ωB97X-D3(BJ) predicts that an intermediate of the gas-phase ligand exchange PtF6 + SiH3N(CH3)2 → Pt(N(CH3)2)F5 + SiH3F (triplet, whose only reacting bonds are the old Pt-F and the new Si-F) has a Pt-F distance (bond that the reaction breaks) of 2.09 Å, a Pt-F Mayer bond order (bond that the reaction breaks) of 0.27, a Si-N distance (bond that the reaction breaks) of 6.00 Å, a Si-N Mayer bond order (bond that the reaction breaks) of 0.00, a Pt-N distance (bond that the reaction forms) of 3.26 Å and a Pt-N Mayer bond order (bond that the reaction forms) of 0.00.